Computed values

Ca1 Cr1 F4 (#140) by r²SCAN+U → spin polarisation of the current along its most favourable direction 0.0 %, largest altermagnetic band splitting 0.00 eV, average altermagnetic spin splitting 0.000 eV, altermagnetic (AM) stabilisation energy ΔE = min(E_non-AM) − min(E_AM) -4.4 meV per magnetic atom
double perovskite La2NiRuO6 by r²SCAN+U → spin polarisation of the current along its most favourable direction 0.0 %, largest altermagnetic band splitting 0.00 eV, average altermagnetic spin splitting 0.000 eV, altermagnetic (AM) stabilisation energy ΔE = min(E_non-AM) − min(E_AM) -2.8 meV per magnetic atom
F7 Na1 V2 (#74) by r²SCAN+U+rVV10 → spin polarisation of the current along its most favourable direction 0.0 %, largest altermagnetic band splitting 0.00 eV, average altermagnetic spin splitting 0.000 eV, altermagnetic (AM) stabilisation energy ΔE = min(E_non-AM) − min(E_AM) -2.7 meV per magnetic atom
MnScO(AsO4) (C2/c) by r²SCAN+U → spin polarisation of the current along its most favourable direction 0.0 %, largest altermagnetic band splitting 0.00 eV, average altermagnetic spin splitting 0.000 eV, altermagnetic (AM) stabilisation energy ΔE = min(E_non-AM) − min(E_AM) -3.2 meV per magnetic atom
Fe2SiO4 (ferrous orthosilicate) (#160) by r2SCAN meta-GGA → spin polarisation of the current along its most favourable direction 0.0 %, largest altermagnetic band splitting 0.00 eV, average altermagnetic spin splitting 0.000 eV, altermagnetic (AM) stabilisation energy ΔE = min(E_non-AM) − min(E_AM) -76.2 meV per magnetic atom
Ca2 O6 Pt1 Rh1 (#12) by r2SCAN meta-GGA → spin polarisation of the current along its most favourable direction 0.0 %, largest altermagnetic band splitting 0.00 eV, average altermagnetic spin splitting 0.000 eV
Mn1 Ni1 O6 W1 (#102) by r²SCAN+U → spin polarisation of the current along its most favourable direction 0.0 %, largest altermagnetic band splitting 0.00 eV, average altermagnetic spin splitting 0.000 eV, altermagnetic (AM) stabilisation energy ΔE = min(E_non-AM) − min(E_AM) -12.5 meV per magnetic atom
Cl1 Co1 Cu1 Se1 (#24) by r2SCAN meta-GGA → spin polarisation of the current along its most favourable direction 0.0 %, largest altermagnetic band splitting 0.00 eV, average altermagnetic spin splitting 0.000 eV, altermagnetic (AM) stabilisation energy ΔE = min(E_non-AM) − min(E_AM) -14.4 meV per magnetic atom
Cr1 Mn1 O6 Y2 (#14) by r²SCAN+U → spin polarisation of the current along its most favourable direction 0.0 %, largest altermagnetic band splitting 0.00 eV, average altermagnetic spin splitting 0.000 eV, altermagnetic (AM) stabilisation energy ΔE = min(E_non-AM) − min(E_AM) -31.5 meV per magnetic atom
Mn3 Rb2 Te4 (#72) by r2SCAN meta-GGA → spin polarisation of the current along its most favourable direction 0.0 %, largest altermagnetic band splitting 0.00 eV, average altermagnetic spin splitting 0.000 eV, altermagnetic (AM) stabilisation energy ΔE = min(E_non-AM) − min(E_AM) -106.6 meV per magnetic atom
infinite-layer SrCuO2 (P4/mmm) by r2SCAN meta-GGA → spin polarisation of the current along its most favourable direction 0.0 %, largest altermagnetic band splitting 0.00 eV, average altermagnetic spin splitting 0.000 eV
spinel Cu2GeO4 by r2SCAN meta-GGA → spin polarisation of the current along its most favourable direction 0.0 %, largest altermagnetic band splitting 0.00 eV, average altermagnetic spin splitting 0.000 eV, altermagnetic (AM) stabilisation energy ΔE = min(E_non-AM) − min(E_AM) -20.3 meV per magnetic atom
Cu1 Mn1 Rb1 Se2 (#119) by r2SCAN meta-GGA → spin polarisation of the current along its most favourable direction 0.0 %, largest altermagnetic band splitting 0.00 eV, average altermagnetic spin splitting 0.000 eV
Ba2 Cr2 Cs1 F11 (#139) by r²SCAN+U → spin polarisation of the current along its most favourable direction 0.0 %, largest altermagnetic band splitting 0.00 eV, average altermagnetic spin splitting 0.000 eV
cubic perovskite rubidium manganese trichloride by r2SCAN meta-GGA → spin polarisation of the current along its most favourable direction 0.0 %, largest altermagnetic band splitting 0.00 eV, average altermagnetic spin splitting 0.000 eV
AgFe2F3 (C2) by r²SCAN+U → spin polarisation of the current along its most favourable direction 0.0 %, largest altermagnetic band splitting 0.00 eV, average altermagnetic spin splitting 0.000 eV, altermagnetic (AM) stabilisation energy ΔE = min(E_non-AM) − min(E_AM) -17.8 meV per magnetic atom
Co2 O3 Zn1 (#36) by r²SCAN+U → spin polarisation of the current along its most favourable direction 0.0 %, largest altermagnetic band splitting 0.00 eV, average altermagnetic spin splitting 0.000 eV, altermagnetic (AM) stabilisation energy ΔE = min(E_non-AM) − min(E_AM) -0.2 meV per magnetic atom
H1 K1 Mn1 O1 (#64) by r²SCAN+rVV10 → spin polarisation of the current along its most favourable direction 0.0 %, largest altermagnetic band splitting 0.00 eV, average altermagnetic spin splitting 0.000 eV, altermagnetic (AM) stabilisation energy ΔE = min(E_non-AM) − min(E_AM) -115.0 meV per magnetic atom
VF4 (vanadium tetrafluoride) (#109) by r²SCAN+U+rVV10 → spin polarisation of the current along its most favourable direction 0.0 %, largest altermagnetic band splitting 0.00 eV, average altermagnetic spin splitting 0.000 eV, altermagnetic (AM) stabilisation energy ΔE = min(E_non-AM) − min(E_AM) -10.2 meV per magnetic atom
F2 Fe2 O1 S2 Sr2 (#139) by r2SCAN meta-GGA → spin polarisation of the current along its most favourable direction 0.0 %, largest altermagnetic band splitting 0.00 eV, average altermagnetic spin splitting 0.000 eV, altermagnetic (AM) stabilisation energy ΔE = min(E_non-AM) − min(E_AM) -25.5 meV per magnetic atom
MnAsO4·H2O (C2/c) by r2SCAN meta-GGA → spin polarisation of the current along its most favourable direction 0.0 %, largest altermagnetic band splitting 0.00 eV, average altermagnetic spin splitting 0.000 eV, altermagnetic (AM) stabilisation energy ΔE = min(E_non-AM) − min(E_AM) -2.9 meV per magnetic atom
RbVBr3 (P63/mmc) by r²SCAN+U+rVV10 → spin polarisation of the current along its most favourable direction 0.0 %, largest altermagnetic band splitting 0.00 eV, average altermagnetic spin splitting 0.000 eV, altermagnetic (AM) stabilisation energy ΔE = min(E_non-AM) − min(E_AM) -0.9 meV per magnetic atom
Cr1 F5 V1 (#15) by r²SCAN+U → spin polarisation of the current along its most favourable direction 0.0 %, largest altermagnetic band splitting 0.00 eV, average altermagnetic spin splitting 0.000 eV, altermagnetic (AM) stabilisation energy ΔE = min(E_non-AM) − min(E_AM) -6.6 meV per magnetic atom
Ni2 Se2 Tl1 (#139) by r2SCAN meta-GGA → spin polarisation of the current along its most favourable direction 0.0 %, largest altermagnetic band splitting 0.00 eV, average altermagnetic spin splitting 0.000 eV
H5 K1 V2 (#12) by r2SCAN meta-GGA → spin polarisation of the current along its most favourable direction 0.0 %, largest altermagnetic band splitting 0.00 eV, average altermagnetic spin splitting 0.000 eV, altermagnetic (AM) stabilisation energy ΔE = min(E_non-AM) − min(E_AM) -0.2 meV per magnetic atom
ZnCr2O4 (zinc chromite) (#227) by r²SCAN+U → spin polarisation of the current along its most favourable direction 0.0 %, largest altermagnetic band splitting 0.00 eV, average altermagnetic spin splitting 0.000 eV, altermagnetic (AM) stabilisation energy ΔE = min(E_non-AM) − min(E_AM) -2.2 meV per magnetic atom
Li3 O4 Ru1 (#91) by r2SCAN meta-GGA → spin polarisation of the current along its most favourable direction 0.0 %, largest altermagnetic band splitting 0.00 eV, average altermagnetic spin splitting 0.000 eV, altermagnetic (AM) stabilisation energy ΔE = min(E_non-AM) − min(E_AM) -4.8 meV per magnetic atom
Ba1 Mo1 O3 (#11) by r²SCAN+U → spin polarisation of the current along its most favourable direction 0.0 %, largest altermagnetic band splitting 0.00 eV, average altermagnetic spin splitting 0.000 eV, altermagnetic (AM) stabilisation energy ΔE = min(E_non-AM) − min(E_AM) -23.1 meV per magnetic atom
O3 Os1 Sr1 (#62) by r2SCAN meta-GGA → spin polarisation of the current along its most favourable direction 0.0 %, largest altermagnetic band splitting 0.00 eV, average altermagnetic spin splitting 0.000 eV, altermagnetic (AM) stabilisation energy ΔE = min(E_non-AM) − min(E_AM) -42.9 meV per magnetic atom
Rb2CuCl4 (rubidium tetrachlorocuprate) (#64) by r²SCAN+rVV10 → spin polarisation of the current along its most favourable direction 0.0 %, largest altermagnetic band splitting 0.00 eV, average altermagnetic spin splitting 0.000 eV, altermagnetic (AM) stabilisation energy ΔE = min(E_non-AM) − min(E_AM) -27.3 meV per magnetic atom
Co1 Dy2 Mn1 O6 (#11) by r2SCAN meta-GGA → spin polarisation of the current along its most favourable direction 0.0 %, largest altermagnetic band splitting 0.00 eV, average altermagnetic spin splitting 0.000 eV, altermagnetic (AM) stabilisation energy ΔE = min(E_non-AM) − min(E_AM) -22.3 meV per magnetic atom
Co2 In1 Se4 Zn1 (#111) by r2SCAN meta-GGA → spin polarisation of the current along its most favourable direction 0.0 %, largest altermagnetic band splitting 0.00 eV, average altermagnetic spin splitting 0.000 eV, altermagnetic (AM) stabilisation energy ΔE = min(E_non-AM) − min(E_AM) -158.2 meV per magnetic atom